First-principles data

Within r²SCAN, Sc<sub>2</sub>ZrO (Cmmm) is found to have a magnetization M of 0.00 μ_B/atom. Within r²SCAN, Rb<sub>2</sub>Ba<sub>3</sub>Mo<sub>3</sub>Re<sub>2</sub>O<sub>20</sub> (I-4) is found to have a magnetization M of 0.00 μ_B/atom. Within r²SCAN, Sc5Ti4N7 (C2/m) is found to have a mean atomic volume of 12.0 A^3/atom. Ba<sub>2</sub>Zr<sub>6</sub>N<sub>9</sub> (P-1) was studied in r²SCAN, where its mean atomic volume equals 15.2 A^3/atom. Within r²SCAN, Y2Bi12HfRuO24 (R-3) is found to have a bulk modulus of 61 GPa. NaLa<sub>12</sub>Sn<sub>2</sub>VO<sub>24</sub> (R3) was studied in HSE, where its calculated E<sub>g</sub> (with SOC) equals 1.76 eV. Within r2SCAN+rVV10, PdTeS (P3m1) is found to have a shear modulus of 27 GPa and a Young's modulus of 72 GPa. Within r²SCAN, the (01-13) surface of Sc4Al2N3 (P-3m1) is found to have an E<sub>vac</sub> − E<sub>F</sub> of 2.74 eV. Within r2SCAN+rVV10, Sc5SiSe4 (I4/m) is found to have a bulk modulus of 87 GPa. PbZr<sub>2</sub>O<sub>6</sub> (Pc) was studied in HSE, where its calculated minimum direct energy gap equals 2.22 eV. Within r²SCAN, Cs<sub>2</sub>Ta<sub>3</sub>IO<sub>12</sub> (P4<sub>3</sub>32) is found to have a magnetization M of 0.00 μ_B/atom. Within r2SCAN+rVV10, the CsBiO<sub>2</sub> (100) surface (Pbcm) is found to have an ionisation energy of 4.55 eV.